Calculated properties

Fr2AgF6 (Fm-3m) | PBEsol | ΔH_f -1.81 eV atom⁻¹
CaGeS2 (Fd-3m) | r²SCAN | ΔH_f -1.24 eV atom⁻¹
Ge7S2SeTe4 (R3m) | vdW-DF-C09 (remark: doubtful: it includes the strain energy of another functional's geometry) | ΔH_f -0.22 eV atom⁻¹
Ag4Zn5Al (P4/mmm) | LAK (remark: doubtful: it includes the strain energy of another functional's geometry) | ΔH_f 0.07 eV atom⁻¹